cubic AlZn$_3$Ni$_4$ (space group No. 229) was studied in DFT-PBE, where its heat of formation equals -0.3 eV per atom.